DFT results

crystal  symmetry  system  theory  result
SrAuO2  Pmma  197Au Mössbauer parameters  r2SCAN  quadrupole splitting ΔE_Q of Au 3.50 mm/s; principal EFG component V_zz at the Au site 30.3 ×10²¹ V/m²; Au-site field-gradient asymmetry parameter 0.76
La4IrSn  P2_1/m  193Ir Mössbauer parameters  r2SCAN  quadrupole splitting ΔE_Q of Ir 3.35 mm/s; principal EFG component V_zz at the Ir site 19.0 ×10²¹ V/m²; Ir-site field-gradient asymmetry parameter 0.96
La2RhIrIn4  Amm2  193Ir Mössbauer parameters  r2SCAN  quadrupole splitting ΔE_Q of Ir 5.05 mm/s; principal EFG component V_zz at the Ir site 32.1 ×10²¹ V/m²; Ir-site field-gradient asymmetry parameter 0.36
Ti2IrPt  P4/mmm  193Ir Mössbauer parameters  r2SCAN  quadrupole splitting ΔE_Q of Ir 0.69 mm/s; principal EFG component V_zz at the Ir site 4.44 ×10²¹ V/m²; Ir-site field-gradient asymmetry parameter 0.00
Au2MnAl  P4/mmm  197Au Mössbauer spectrum  r2SCAN  quadrupole splitting ΔE_Q of Au -1.09 mm/s; principal EFG component V_zz at the Au site -9.44 ×10²¹ V/m²; Au-site field-gradient asymmetry parameter 0.74
MgCrIr2  P4/mmm  193Ir Mössbauer parameters  r2SCAN  quadrupole splitting ΔE_Q of Ir 0.09 mm/s
Sr2Cu3Au  Fmmm  197Au Mössbauer parameters  r2SCAN  quadrupole splitting ΔE_Q of Au 2.49 mm/s; principal EFG component V_zz at the Au site 23.5 ×10²¹ V/m²; Au-site field-gradient asymmetry parameter 0.01
Hf3RhIr2Al3  P-62m  193Ir Mössbauer parameters  r2SCAN  quadrupole splitting ΔE_Q of Ir 6.56 mm/s; principal EFG component V_zz at the Ir site 42.5 ×10²¹ V/m²; Ir-site field-gradient asymmetry parameter 0.00
Ti4NiAu  P4/mmm  197Au Mössbauer parameters  r2SCAN  quadrupole splitting ΔE_Q of Au -1.84 mm/s; principal EFG component V_zz at the Au site -17.4 ×10²¹ V/m²; Au-site field-gradient asymmetry parameter 0.00
PdCrIrO6  P-31c  193Ir Mössbauer parameters  r2SCAN  quadrupole splitting ΔE_Q of Ir 1.48 mm/s; principal EFG component V_zz at the Ir site 9.60 ×10²¹ V/m²; Ir-site field-gradient asymmetry parameter 0.00
Zr3CuAu2Al3  P-62m  197Au Mössbauer parameters  r2SCAN  quadrupole splitting ΔE_Q of Au -2.16 mm/s; principal EFG component V_zz at the Au site -20.4 ×10²¹ V/m²; Au-site field-gradient asymmetry parameter 0.00
Ir3Te2Se6  R-3  193Ir Mössbauer parameters  r2SCAN  quadrupole splitting ΔE_Q of Ir -0.99 mm/s; principal EFG component V_zz at the Ir site -5.84 ×10²¹ V/m²; Ir-site field-gradient asymmetry parameter 0.78
CaAuSi  P63/mmc  197Au Mössbauer spectrum  r2SCAN  quadrupole splitting ΔE_Q of Au 3.63 mm/s; principal EFG component V_zz at the Au site 34.2 ×10²¹ V/m²; Au-site field-gradient asymmetry parameter 0.00
Mg2RhIr2Zn5  P4/mbm  193Ir Mössbauer spectrum  r2SCAN  quadrupole splitting ΔE_Q of Ir -1.56 mm/s; principal EFG component V_zz at the Ir site -9.36 ×10²¹ V/m²; Ir-site field-gradient asymmetry parameter 0.70
Hf2Co2Ir2ZnAl  P-4m2  193Ir Mössbauer parameters  r2SCAN  quadrupole splitting ΔE_Q of Ir 0.24 mm/s; principal EFG component V_zz at the Ir site 1.41 ×10²¹ V/m²; Ir-site field-gradient asymmetry parameter 0.84
Rb6AuI2Br3  C2/m  197Au Mössbauer parameters  r²SCAN+rVV10  quadrupole splitting ΔE_Q of Au 0.19 mm/s; principal EFG component V_zz at the Au site 1.70 ×10²¹ V/m²; Au-site field-gradient asymmetry parameter 0.69
Ca2MgAu2  P4/mbm  197Au Mössbauer parameters  r2SCAN  quadrupole splitting ΔE_Q of Au 1.38 mm/s; principal EFG component V_zz at the Au site 12.7 ×10²¹ V/m²; Au-site field-gradient asymmetry parameter 0.41
Mg2AuGa2  C2/m  197Au Mössbauer spectrum  r2SCAN  quadrupole splitting ΔE_Q of Au -2.36 mm/s; principal EFG component V_zz at the Au site -20.0 ×10²¹ V/m²; Au-site field-gradient asymmetry parameter 0.84
AuSbS2  P-1  197Au Mössbauer spectrum  r²SCAN+rVV10  quadrupole splitting ΔE_Q of Au -5.18 mm/s; principal EFG component V_zz at the Au site -48.2 ×10²¹ V/m²; Au-site field-gradient asymmetry parameter 0.27
Ca2Cu3AuAs4  P-4m2  197Au Mössbauer parameters  r2SCAN  quadrupole splitting ΔE_Q of Au -0.30 mm/s; principal EFG component V_zz at the Au site -2.81 ×10²¹ V/m²; Au-site field-gradient asymmetry parameter 0.00
YScIr2  P4/mmm  193Ir Mössbauer parameters  r2SCAN  quadrupole splitting ΔE_Q of Ir 1.14 mm/s; principal EFG component V_zz at the Ir site 7.38 ×10²¹ V/m²; Ir-site field-gradient asymmetry parameter 0.00
Y2MgIr2  Immm  193Ir Mössbauer parameters  r2SCAN  quadrupole splitting ΔE_Q of Ir -4.87 mm/s; principal EFG component V_zz at the Ir site -31.2 ×10²¹ V/m²; Ir-site field-gradient asymmetry parameter 0.29
Sr3AuGe3  C2/m  197Au Mössbauer parameters  r2SCAN  quadrupole splitting ΔE_Q of Au 4.55 mm/s; principal EFG component V_zz at the Au site 42.8 ×10²¹ V/m²; Au-site field-gradient asymmetry parameter 0.07
Ba5Au  Cm  197Au Mössbauer parameters  r2SCAN  quadrupole splitting ΔE_Q of Au 1.77 mm/s; principal EFG component V_zz at the Au site 16.5 ×10²¹ V/m²; Au-site field-gradient asymmetry parameter 0.27
Rb2Au2ThSe4  C2/m  197Au Mössbauer parameters  r²SCAN+rVV10  quadrupole splitting ΔE_Q of Au 2.06 mm/s; principal EFG component V_zz at the Au site 19.4 ×10²¹ V/m²; Au-site field-gradient asymmetry parameter 0.09
NiAuSn2  P-3m1  197Au Mössbauer parameters  r2SCAN  quadrupole splitting ΔE_Q of Au -2.52 mm/s; principal EFG component V_zz at the Au site -23.8 ×10²¹ V/m²; Au-site field-gradient asymmetry parameter 0.00
HoAu  Cmcm  197Au Mössbauer parameters  r2SCAN  quadrupole splitting ΔE_Q of Au 2.28 mm/s; principal EFG component V_zz at the Au site 21.5 ×10²¹ V/m²; Au-site field-gradient asymmetry parameter 0.06
SrCaAu2As2  P-3m1  197Au Mössbauer parameters  r2SCAN  quadrupole splitting ΔE_Q of Au 4.62 mm/s; principal EFG component V_zz at the Au site 43.5 ×10²¹ V/m²; Au-site field-gradient asymmetry parameter 0.00
Cu2AuZnAl  P2_1/m  197Au Mössbauer parameters  r2SCAN  quadrupole splitting ΔE_Q of Au 2.14 mm/s; principal EFG component V_zz at the Au site 19.2 ×10²¹ V/m²; Au-site field-gradient asymmetry parameter 0.56
ScAu2Ga  P6_3/mmc  197Au Mössbauer parameters  r2SCAN  quadrupole splitting ΔE_Q of Au -0.58 mm/s; principal EFG component V_zz at the Au site -5.49 ×10²¹ V/m²; Au-site field-gradient asymmetry parameter 0.00
Ba2IrO4  I4_1/acd  193Ir Mössbauer parameters  r2SCAN  quadrupole splitting ΔE_Q of Ir -1.91 mm/s; principal EFG component V_zz at the Ir site -12.4 ×10²¹ V/m²; Ir-site field-gradient asymmetry parameter 0.00
V5Cr4Ir  P4/mmm  193Ir Mössbauer spectrum  r2SCAN  quadrupole splitting ΔE_Q of Ir -1.71 mm/s; principal EFG component V_zz at the Ir site -11.1 ×10²¹ V/m²; Ir-site field-gradient asymmetry parameter 0.00